Computed values

Formula	System	Method	Remark	Result
gaseous Ga(EtCp)Me2	name: (ethylcyclopentadienyl)dimethylgallium	ωB97M-V//ωB97X-D3(BJ)	not checked against measurements	vertical ionization energy 7.99 eV; first adiabatic ionization energy (cation relaxes to a rearranged structure) 7.33 eV; adiabatic electron affinity 0.12 eV; negative-ion vertical detachment energy 1.18 eV
gaseous GaMe(NMe2)2	name: bis(dimethylamido)(methyl)gallium	r2SCAN-D4//ωB97X-D3(BJ)	this method's mean absolute error is over its lab check's limit	vertical ionization energy 6.97 eV
gaseous AlCl(OSiH3)	name: chloro(siloxo)aluminium	PBE0-D3(BJ)//ωB97X-D3(BJ)	not checked against measurements	vertical ionization energy 8.66 eV; first adiabatic ionization energy 7.56 eV; EA (vertical) 1.53 eV; adiabatic electron affinity 2.04 eV; negative-ion vertical detachment energy 2.65 eV
gaseous SiH3CH2SiH2Me	name: 1,3-disilabutane	B2GP-PLYP-D3(BJ)//ωB97X-D3(BJ)	-	vertical ionization energy 10.68 eV; first adiabatic ionization energy 9.59 eV
gaseous GeCl3(NH2)	name: aminotrichlorogermane	B2GP-PLYP-D3(BJ)//ωB97X-D3(BJ)	not checked against measurements	vertical ionization energy 10.81 eV; first adiabatic ionization energy 9.90 eV; adiabatic electron affinity 1.40 eV; negative-ion vertical detachment energy 3.30 eV
gaseous SiS	name: silicon monosulfide	PBE0-D3(BJ)//ωB97X-D3(BJ)	-	vertical ionization energy 10.39 eV; first adiabatic ionization energy 10.28 eV
gaseous IF	name: iodine monofluoride	ωB97M-V//ωB97X-D3(BJ)	not checked against measurements	vertical ionization energy 10.43 eV; first adiabatic ionization energy 10.39 eV; EA (vertical) 1.19 eV; adiabatic electron affinity 2.14 eV; negative-ion vertical detachment energy 3.24 eV
gaseous CH3CF2CH3	name: 2,2-difluoropropane	PBE0-D3(BJ)//ωB97X-D3(BJ)	-	vertical ionization energy 11.81 eV; first adiabatic ionization energy 10.94 eV
gaseous SiF2(OSiMe3)	name: difluoro(trimethylsiloxo)silicon	B2GP-PLYP-D3(BJ)//ωB97X-D3(BJ)	not checked against measurements	vertical ionization energy 9.18 eV; first adiabatic ionization energy (cation relaxes to a rearranged structure) 5.90 eV; EA (vertical) 1.03 eV; adiabatic electron affinity 1.98 eV; negative-ion vertical detachment energy 3.02 eV
gaseous WO(OH)	name: hydroxooxotungsten	CCSD(T)//ωB97X-D3(BJ)	not checked against measurements	vertical ionization energy 8.73 eV; first adiabatic ionization energy 8.10 eV; EA (vertical) 1.39 eV
gaseous MoFCl	name: chlorofluoromolybdenum	B2GP-PLYP-D3(BJ)//ωB97X-D3(BJ)	not checked against measurements	vertical ionization energy 8.93 eV; first adiabatic ionization energy 8.67 eV; EA (vertical) 1.12 eV; adiabatic electron affinity 1.89 eV; negative-ion vertical detachment energy 2.37 eV
gaseous ScFCl2	name: dichlorofluoroscandium	r2SCAN-D4//ωB97X-D3(BJ)	not checked against measurements	vertical ionization energy 11.19 eV; first adiabatic ionization energy 10.64 eV; EA (vertical) 1.38 eV; adiabatic electron affinity 1.57 eV; negative-ion vertical detachment energy 1.83 eV
gaseous TaCl4(O2CH)	name: tetrachloro(formato)tantalum	PBE0-D3(BJ)//ωB97X-D3(BJ)	not checked against measurements	vertical ionization energy 10.84 eV; first adiabatic ionization energy 10.08 eV; EA (vertical) 2.18 eV; adiabatic electron affinity 2.43 eV; negative-ion vertical detachment energy 2.73 eV
gaseous WSCl2	name: dichlorosulfidotungsten	B2GP-PLYP-D3(BJ)//ωB97X-D3(BJ)	not checked against measurements; a ground state's spin is unsure; spin-contaminated	vertical ionization energy 8.44 eV
gaseous Ru(CO)3(OH2)	name: aquatricarbonylruthenium	PBE0-D3(BJ)//ωB97X-D3(BJ)	not checked against measurements	vertical ionization energy 7.72 eV; first adiabatic ionization energy 6.88 eV; EA (vertical) 0.65 eV; adiabatic electron affinity EA_ad (anion fragments into a weakly bound complex) 1.27 eV; VDE (anion optimizes to a loose complex of fragments) 2.47 eV
gaseous BiI	name: bismuth monoiodide	B2GP-PLYP-D3(BJ)//ωB97X-D3(BJ)	not checked against measurements	vertical ionization energy 7.69 eV; first adiabatic ionization energy 7.74 eV
gaseous GeCl2(OEt)	name: dichloro(ethoxo)germanium	PBE0-D3(BJ)//ωB97X-D3(BJ)	not checked against measurements	vertical ionization energy 8.98 eV; first adiabatic ionization energy 7.94 eV; EA (vertical) 2.31 eV; adiabatic electron affinity 3.40 eV; negative-ion vertical detachment energy 4.17 eV
gaseous CHBr	name: bromomethylene	B2GP-PLYP-D3(BJ)//ωB97X-D3(BJ)	a ground state's spin is unsure	vertical ionization energy 9.41 eV; first adiabatic ionization energy 8.84 eV
gaseous SnMe3(O2CH)	name: (formato)trimethyltin	B2GP-PLYP-D3(BJ)//ωB97X-D3(BJ)	not checked against measurements	vertical ionization energy 9.85 eV; first adiabatic ionization energy 8.56 eV; electron affinity (adiabatic, anion rearranged) 0.03 eV; vertical detachment energy of the rearranged anion 1.95 eV
gaseous MoCp(allyl)(CO)	name: (allyl)(carbonyl)(cyclopentadienyl)molybdenum	ωB97M-V//ωB97X-D3(BJ)	not checked against measurements; a ground state's spin is unsure	vertical ionization energy 6.86 eV; first adiabatic ionization energy 6.22 eV; EA (vertical) 0.86 eV; adiabatic electron affinity 1.24 eV
gaseous Ir(CO)(NO)	name: carbonyl(nitrosyl)iridium	r2SCAN-D4//ωB97X-D3(BJ)	not checked against measurements; the double hybrid and the other functionals disagree	vertical ionization energy 8.98 eV; first adiabatic ionization energy 8.79 eV; adiabatic electron affinity 1.64 eV
gaseous TaBr4	name: tantalum tetrabromide	ωB97M-V//ωB97X-D3(BJ)	not checked against measurements	vertical ionization energy 7.38 eV; first adiabatic ionization energy 7.06 eV; EA (vertical) 1.94 eV; adiabatic electron affinity 2.22 eV; negative-ion vertical detachment energy 2.54 eV
gaseous Ta(O)Me3	name: trimethyloxotantalum	PBE0-D3(BJ)//ωB97X-D3(BJ)	not checked against measurements	vertical ionization energy 9.98 eV; first adiabatic ionization energy 9.40 eV; adiabatic electron affinity 0.15 eV; negative-ion vertical detachment energy 0.82 eV
gaseous TaF5(AsH3)	name: (arsine)pentafluorotantalum	r2SCAN-D4//ωB97X-D3(BJ)	not checked against measurements	vertical ionization energy 11.37 eV; AIE (cation is a loosely bound fragment complex) 9.58 eV; EA (vertical) 0.37 eV; adiabatic electron affinity 0.78 eV; negative-ion vertical detachment energy 1.54 eV
gaseous TiCl3(NHtBu)	name: (tert-butylamido)trichlorotitanium	B2GP-PLYP-D3(BJ)//ωB97X-D3(BJ)	not checked against measurements	vertical ionization energy 9.57 eV; EA (vertical) 1.42 eV; adiabatic electron affinity 1.95 eV; negative-ion vertical detachment energy 2.30 eV
gaseous Zn(OAc)2	name: bis(acetato)zinc	r2SCAN-D4//ωB97X-D3(BJ)	not checked against measurements	vertical ionization energy 9.69 eV; first adiabatic ionization energy (cation relaxes to a rearranged structure) 9.66 eV; adiabatic electron affinity 0.55 eV; negative-ion vertical detachment energy 2.14 eV
gaseous Ti(vinyl)Cl3	name: trichloro(vinyl)titanium	CCSD(T)//ωB97X-D3(BJ)	not checked against measurements	vertical ionization energy 10.71 eV; first adiabatic ionization energy (cation relaxes to a rearranged structure) 9.17 eV; EA (vertical) 1.83 eV; adiabatic electron affinity 2.30 eV
gaseous InCl2(NSi2H6)	name: dichloro(disilylamido)indium	B2GP-PLYP-D3(BJ)//ωB97X-D3(BJ)	not checked against measurements	vertical ionization energy 9.92 eV; EA (vertical) 0.87 eV; adiabatic electron affinity 2.24 eV; negative-ion vertical detachment energy 3.41 eV
gaseous GeMe3(OH)	name: hydroxytrimethylgermane	ωB97M-V//ωB97X-D3(BJ)	not checked against measurements	vertical ionization energy 9.93 eV; first adiabatic ionization energy 9.15 eV
gaseous AlMe2Cl	name: chlorodimethylaluminium (DMAC)	ωB97M-V//ωB97X-D3(BJ)	-	vertical ionization energy 10.16 eV; first adiabatic ionization energy 9.51 eV
gaseous CaI	name: calcium monoiodide	r2SCAN-D4//ωB97X-D3(BJ)	not checked against measurements	vertical ionization energy 5.86 eV; first adiabatic ionization energy 5.88 eV; adiabatic electron affinity 1.15 eV
gaseous SnH2(CF3)	name: dihydrido(trifluoromethyl)tin	r2SCAN-D4//ωB97X-D3(BJ)	not checked against measurements	vertical ionization energy 8.95 eV; first adiabatic ionization energy 8.08 eV; EA (vertical) 1.82 eV; adiabatic electron affinity 2.55 eV; negative-ion vertical detachment energy 3.01 eV